Computed values

wurtzite gallium(III) nitride, complex of a manganese-on-gallium substitution and a boron-on-gallium substitution, charge +2, Cs symmetry, local vibrational mode: the 4th highest of 8 found about its light atoms, mostly of atoms other than the defect's B, in a phonon gap
functional: r2SCAN
share of the mode's kinetic energy (on an N 1.53 Å from the defect's B, the highest in share of 3 such): 0.48
share of the mode's kinetic energy (on an N 1.53 Å from the defect's B, the 2nd highest in share of 3 such): 0.23
share of the mode's kinetic energy (on a nearby N): 0.06
share of the mode's kinetic energy (on an N 1.53 Å from the defect's B, the 3rd highest in share of 3 such): 0.02

4H-silicon carbide, complex of a silicon vacancy and a phosphorus-on-silicon substitution, 4H polytype, charge -2, C1 but nearly Cs symmetry, local vibrational mode: the 3rd highest of 3 found about its light atoms, mostly of atoms other than the defect's P, in a phonon gap
functional: r2SCAN
share of the mode's kinetic energy (on a C 1.86 Å from the defect's P): 0.57
share of the mode's kinetic energy (on a C 1.84 Å from the defect's P): 0.07
share of the mode's kinetic energy (on the defect's P): 0.06

zinc-blende InP in F-43m, Cd on In's site next to P on In's site, charge +1, Cs symmetry, local vibrational mode: the 9th highest of 9 found about its light atoms, in a phonon gap
functional: r2SCAN
remark: further local modes may be missing
share of the mode's kinetic energy (on a P 2.23 Å from the defect's P): 0.19
share of the mode's kinetic energy (on the defect's P): 0.18
share of the mode's kinetic energy (on a P 2.27 Å from the defect's P, the highest in share of 3 such): 0.13
share of the mode's kinetic energy (on a nearby In): 0.09
share of the mode's kinetic energy (on a P 2.27 Å from the defect's P, the 2nd highest in share of 3 such): 0.03
share of the mode's kinetic energy (on a P 2.27 Å from the defect's P, the 3rd highest in share of 3 such): 0.03